Simulation summary

r²SCAN with half a core hole run on underdense amorphous InGaZnO4 of density 5.24 g/cm³, O atom (neighbours Ga at 1.85 Å (which has 4 O), Zn at 1.91 Å (3 O), Zn at 2.06 Å (4 O), Zn at 2.08 Å (3 O); 3.04 Å from the defect) at an O vacancy (charge 0; the missing O was bonded to 1 Ga and 3 Zn; nearest metals Ga at 1.6 Å, Zn at 1.7 Å, Zn at 2.5 Å, Zn at 2.6 Å and Zn at 3.7 Å), convolved with a 1 eV broadening function, energies calibrated on the observed peak of ZnO (remark: not checked against measurements; a learned potential made the glass) finished: O K-edge absorption cross section at the 1st of 4 peaks = 0.62 Mb, maximum cross-section σ_max of O K-edge absorption peak 2 of 4 = 1.21 Mb, O K-edge NEXAFS cross section at the 3rd of 4 maxima = 1.27 Mb, O K-edge XAS intensity at the top of peak 4 of 4 (as a cross section) = 0.55 Mb